First-principles data

Task: estimate the ωB97M-V//r2SCAN+rVV10 result for NF3 adsorbed on AlN(0001), with NH2 on three in four of the top Al atoms and NH3 on the rest (coverage 1.00 per nm², intact) (remark: not checked against measurements; the slab has an unscreened polarization field).
Answer: adsorption energy (negative if bound) -0.19 eV

Q: What does r2SCAN+rVV10 give for the polar Pca2₁ phase of Hf0.5Zr0.5O2 with 3.12 cat.% Mg and compensating vacancies on 1.56% of O sites (biaxially strained (+2%) (111) film, single Zr16Hf15MgO63 SQS, coherent polarization reversal by exchange of the polar and nonpolar spacer layers) (remark: not checked against measurements)?
A: The energy of the reversed state relative to the start, with the dopants left in place is 12.0 meV per formula unit, the spontaneous polarization (half the charge switched along c) is 45.2 μC/cm² and the spontaneous polarization (normal to the film) is 25.7 μC/cm².

Task: estimate the r2SCAN+rVV10//rev-vdW-DF2 result for CH3CCC(CH3)O adsorbed on Ru/Si-terminated CsCl-type RuSi(110) (remark: the same calculation in rev-vdW-DF2 missed its lab check).
Answer: adsorption energy (negative if bound) -2.72 eV and formation energy (against CH4(g), H2O(g) and H2(g)) 5.58 eV

Q: What does harmonic transition-state theory on optB88-vdW//rev-vdW-DF2 give for the reaction cyclo[CH2CHCHCHCHCH]* → C6H6* + H* on Rh(111) (remark: the same calculation in rev-vdW-DF2 missed its lab check on barriers)?
A: The log10 of the forward rate constant in s⁻¹ (200 °C) is 9.5, the log10 of the forward rate constant in s⁻¹ (300 °C) is 10.1, the log10 of the forward rate constant in s⁻¹ (400 °C) is 10.5 and the log10 of the backward rate constant in s⁻¹ (300 °C, per site at unit coverages) is 4.6.

Q: What does ωB97X-D3(BJ) give for the gas-phase reaction Hf(CH3O)(MeCp)2(CH3) + SiH3OH → Hf(OSiH3)(CH3O)(MeCp)(CH3) + MeCpH (second reactant: a molecular model of a lone silanol, in its smallest model; surface modeled: silica; MeCpH: 1-methylcyclopentadiene)?
A: The activation entropy at 298 K and 1 bar (from separated reactants, singlet path) is -179.7 J/(mol K) and the zero-point contribution to the activation enthalpy (from separated reactants, singlet path) is -9.6 kJ/mol.

Q: What does r2SCAN meta-GGA give for Al1 Ni1 [No. 221] ([100] tensile test at a constant confining pressure of 8 GPa, other stresses relaxed, stress and strain measured from the hydrostatically compressed state)?
A: The lowest phonon frequency (over a small supercell's wavevectors without the translations, negative if imaginary, at 35% tensile strain) is 2.72 THz and the lowest phonon frequency (over a small supercell's wavevectors without the translations, negative if imaginary, at 37.5% tensile strain) is 2.28 THz.

Task: estimate the ωB97M-V//r2SCAN+rVV10 result for adsorbed ZrCl4 on hydroxylated bixbyite-type In2O3(111), 3.4 bridging OH/nm² (coverage 0.56 per nm², reacted: split into ZrCl3 (on In and O) and Cl (on In), 1 Zr-Cl bond opened) (remark: not checked against measurements; other products may be lower).
Answer: reactive adsorption energy from the gas (negative if exothermic) -3.69 eV

Q: What does rev-vdW-DF2//r2SCAN+rVV10 give for initially bare InP(110), after adsorbing 6.1 HCl per nm² (1.47 nm² cell) (remark: a rebuilt layer, which a real surface needn't reach; r2SCAN+rVV10 missed its lab check on level shifts)?
A: The shift of the vacuum level from the unmodified surface (against the potential deep in the slab) is 0.86 eV.

Task: estimate the DFT (PBEsol) result for the polar Pca2₁ phase of Hf0.5Zr0.5O2 with 18.8 cat.% Al and compensating vacancies on 4.69% of O sites (unstressed, disorder represented by a single Hf13Zr13Al6O61 quasirandom cell) (remark: not checked against measurements).
Answer: lattice constant a 5.176 Å, lattice constant b 4.969 Å and lattice constant c 5.057 Å

Task: estimate the RPBE on rescaled rev-vdW-DF2 geometries result for inward diffusion of Cl at the Si-terminated NiSi2(111) surface (2.0 Cl atoms/nm², from its most stable site up to 2.58 Å deep to that 2.58 to 5.16 Å deep) (remark: not checked against measurements; a host atom moved far off its site; metastable, as a structure with a displaced host atom lies over 1 eV lower; a whole plane shifted sideways, so it may depend on the slab's size).
Answer: overall barrier (without zero-point energy) 1.01 eV

Task: estimate the optB88-vdW//rev-vdW-DF2 result for the reaction Ru(cymene)(tmm)* + O* → Ru(cymene)* + CH2C(CH2)CH2O* on Ru(0001) (cymene: p-cymene, tmm: trimethylenemethane) (remark: the same calculation in rev-vdW-DF2 missed its lab check; the path may rise further; only an estimate, as no saddle converged).
Answer: activation barrier from the separately adsorbed reactants 1.02 eV

Task: estimate the rev-vdW-DF2 with spin-orbit coupling result for a 3-layer stack of InSe in AbbA BccB CaaC stacking (sites lettered from the bottom, anions in capitals) (remark: not checked against measurements).
Answer: mean electrostatic potential at layer 2's atoms minus layer 1's (from the bottom) 10.2 mV and mean electrostatic potential at layer 3's atoms minus layer 2's (from the bottom) -26.5 mV